Computed values

At the LDA against the same mixture level, ZnAl2 in Pnma (compare: mixture) shows an energy in LDA above the mixture of its competing phases of 28 meV per atom.